DFT results

Q: What does TASK on r²SCAN geometries give for H-doped Zn2SnO4 (P4122), 3.12% H_O, 1.5×10²¹ cm⁻³ (periodic array of neutral dopants, site beside 3 Zn and 1 Sn, at the undoped r2SCAN lattice, site symmetry 1, no SOC) (remark: not checked against measurements)?
A: The unfolded spectral weight at the Fermi level is 67 %, the relative H weight in the band's Fermi-surface states is 1.3 % and the contribution of the replaced host atom to the band at the Fermi surface before doping is 1.6 %.

Task: estimate the HSE06 on r²SCAN geometries result for an O atom (bonded to 4 Zn; 3.16 Å from the defect) at an O vacancy (charge +2; the missing O was bonded to 2 In and 2 Zn; nearest metals Zn at 2.3 Å, Zn at 2.4 Å, In at 2.4 Å, In at 2.7 Å and Zn at 2.9 Å) in amorphous In-Zn oxide (In:Zn = 1:5) (remark: such values missed their lab check; a learned potential made the glass).
Answer: ¹⁷O NMR quadrupolar coupling parameter C_Q 3.03 MHz